DFT results

Task: estimate the ωB97M-V//ωB97X-D3(BJ) result for gaseous AlH2(NEtMe2) (name: (ethyldimethylamine)dihydridoaluminium).
Answer: aluminum 3p content of the orbital containing the added electron in the relaxed negative ion 61 %, aluminum 3s content of the orbital containing the added electron in the relaxed negative ion 26 %, hydrogen 1s content of the orbital containing the added electron in the relaxed negative ion 10 % and RMS orbital radius of the additional electron in the relaxed negative ion 2.2 angstrom